KNbO3–CaHfO3 heterointerface on SrTiO3(001); a dielectric-dependent hybrid + spin-orbit coupling (remark: this method failed a lab check: barrier for electrons); electron barrier from KNbO3 into CaHfO3 3.525 eV